Computed values

formula, system, functional, remark, energy of the 5th of 5 peaks in the oxygen K-edge X-ray absorption spectrum [eV]
"In-Ga-Zn oxide (amorphous, 1:3:2 metal atomic ratio)", "O atom (neighbours Ga at 1.84 Å (which has 4 O), Ga at 1.90 Å (5 O), In at 2.11 Å (5 O); 2.9 Å from the defect) at an O vacancy (charge +2; the missing O was bonded to 2 Ga and 1 Zn; nearest metals Ga at 1.9 Å, Zn at 2.6 Å, Ga at 2.6 Å, Ga at 3.3 Å and Zn at 3.4 Å), 1 eV broadening, energy scale calibrated to ZnO's measured peak", r²SCAN with half a core hole, such values missed their lab check; a learned potential made the glass, 544.4